First-principles data

diamond cubic Si, lithium on a lattice site, defect density 1e20 cm-3, -1 charge state, 2 unpaired spins, electron-phonon scattering not included by HSE06 (partly with r2SCAN force constants) + T-matrix and Boltzmann transport (remark: the same calculation in r2SCAN missed its lab check on dopants that give free carriers; leaves out scattering by the defect's spin or reorientation; rough, as its electronic state depends on the k-points; rough, as an atom is too loosely held to be harmonic) -> 300 K lattice thermal conductivity with phonon MFPs boundary-limited to 20 nm 12.4 W/m·K, 300 K lattice thermal conductivity with phonon MFPs boundary-limited to 100 nm 21.1 W/m·K, 300 K lattice thermal conductivity with phonon MFPs boundary-limited to 1000 nm 28.4 W/m·K
amorphous In-Ga oxide (In:Ga = 1:5), Ga atom (bonded to 5 O; 3.24 Å from the defect) at interstitial H (charge -1; as H on metal; nearest metals Ga at 1.6 Å, Ga at 2.6 Å, Ga at 3.1 Å, Ga at 3.2 Å and Ga at 3.3 Å) by DFT (r2SCAN) (remark: not checked against measurements; a learned potential made the glass; usually not the lowest form at this charge; without the cell's charged background, about 0.2 eV higher per unit of positive charge; with the core hole its sign may differ) -> initial-state chemical shift of the Ga 1s binding energy from its mean in the defect-free film 0.03 eV, initial-state gallium 1s core-electron binding energy minus that of the same atom without the defect -0.06 eV
Sb substituting for W in free-standing monolayer 2H-WSe$_{2}$ by hybrid DFT (HSE06) (remark: a lower bound, as the guest's own compounds aren't counted; not checked against measurements) -> ΔH$_{f}$(q = 0), W-rich, Sb referenced to its elemental solid 5.02 eV, ΔH$_{f}$(q = 0), Se-rich, Sb referenced to its elemental solid 3.08 eV
the intermediate in the aqueous oxidation of the In-As bond of InCl2(H2O)-AsH2 (a cluster model of InAs) by H2O2, 3 further explicit waters, etchant at 1 mol/L, multistep oxidation; at this point: with the bond whole and no new group other than water on the metal after the oxidant has split by ωB97M-V/SMD//B3LYP-D4 -> Wiberg bond index of the In–As bond to the leaving group 0.58, net atomic charge of the indium centre from intrinsic atomic orbitals 1.18 e, IAO charge on the leaving As 0.79 e
3C-SiC (F-43m) with P on 6.25% of the C sites (3.0×10²¹ cm⁻³), periodic array of neutral dopants, at the undoped r2SCAN lattice, no spin-orbit coupling by TASK on r2SCAN geometries (remark: not checked against measurements) -> folding-corrected band slope dE/dk at the Fermi surface relative to the undoped band's 1.01, unfolded spectral weight at the Fermi level 88 %, P contribution to the band at the Fermi level 5.4 %, host band weight on the substitution site before doping (at the Fermi surface) 1.6 %
one Ru atom on free-standing monolayer 1H-WSe2 with one W vacancy by r2SCAN+rVV10 (remark: this method missed its lab check) -> adsorption energy at the most stable site, relative to the isolated atom (positive = bound) 10.20 eV, energy relative to bulk Ru at its deepest site -3.53 eV, energy at the most stable site relative to an adatom on the pristine sheet -8.02 eV
amorphous Al$_{2}$O$_{3}$ surface with an OH density of 7.2 nm⁻², reaction benzaldehyde → benzaldehyde* (bound by its C and its O), 1.11 nm² supercell by r2SCAN+rVV10 (remark: one patch of a glass that a learned potential made; the slab has a lower form) -> d$_{TS}$(C–O) of the bond formed in the reaction 1.67 Å, d$_{TS}$(O–Al) of the bond formed in the reaction 1.81 Å, lower bound on ν$_{imag}$ of the transition state 112 1/cm
a-InGaZnO (In:Ga:Zn = 10:1:1), In atom (bonded to 6 O; 3.31 Å from the defect) at an O vacancy (charge +2; the missing O was bonded to 4 In; nearest metals In at 2.1 Å, In at 2.3 Å, In at 2.7 Å, In at 2.9 Å and In at 3.2 Å) by DFT (r2SCAN) (remark: not checked against measurements; a learned potential made the glass; without the cell's charged background, about 0.2 eV higher per unit of positive charge; with the core hole its sign may differ) -> initial-state chemical shift of the In 1s binding energy from its mean in the defect-free film -0.14 eV, initial-state indium 1s core-electron binding energy minus that of the same atom without the defect -0.16 eV
aqueous cleavage of the Si-O bond of Si(OH)-O at a bridgehead of the cage Si(OSiH2O)3SiH (a cluster model of SiO2) by acid hydrolysis with H3O⁺, explicit solvation by 3 further H2O, 1 mol dm⁻³ etchant, by an associative mechanism by ωB97M-V/SMD//B3LYP-D4 (remark: this method missed its lab check; probably too high, as the hydronium must stay beside the bond) -> E$_{el}$(reactant complex) − E$_{el}$(separated reactants) -34.8 kJ/mol, ΔE$_{elec}$ of TS1 (Si–O formation, H transfer) vs. separated reactants 11.6 kJ/mol, electronic energy of the first intermediate (adduct) relative to the separated reactants 1.9 kJ/mol, electronic energy of the second saddle point (H transfer) relative to the separated-reactant asymptote 17.2 kJ/mol, electronic energy of the second intermediate (adduct) relative to the isolated reactants 13.6 kJ/mol, electronic energy of the third transition state (Si–O bond breaking with hydrogen transfer) with respect to the isolated reactants 22.2 kJ/mol
model 2 of the a-SiO$_{2}$/a-InGaZnO$_{4}$ interface with a nearby O vacancy and added Cl, d$_{int}$ = 0.4 Å (in a-SiO$_{2}$, from interface #1) by DFT (r2SCAN) (remark: one site in one model; shallow levels aren't counted; includes a wider rearrangement of the stack) -> only stable charge state within the gap of amorphous InGaZnO$_{4}$ 1 e
nickel (111) surface with adsorbed CHC, surface cell area 0.85 nm² by r2SCAN+rVV10//rev-vdW-DF2 (remark: not checked against measurements; the surface itself rearranges) -> adlayer formation energy per adsorbate at 8.3/nm², with gaseous CH$_{4}$ and H$_{2}$ as reference states 3.45 eV, adlayer formation energy per adsorbate at 9.4/nm², with gaseous CH$_{4}$ and H$_{2}$ as reference states 3.77 eV
a-SiO$_{2}$ (4.1 OH/nm²), band of the Si-O stretch of OH bonded to Si (mixed with the bend of OH bonded to Si; wag of SiH2 bonded to two O; the lower in wavenumber of 2 such; one mode per cell) at the reacting site after the step O-H* + O-SiH3* → (O)2SiH2* + H2 (earlier: SiH3(NiPr2) binds at O-H and loses NiPr2 as HNiPr2), cell area 1.5 nm² by r2SCAN+rVV10 (remark: not checked against measurements; one small patch, and a learned potential made the glass; the product may have lower forms) -> absolute IR intensity A per cell (E-field perpendicular to the surface) 83 km/mol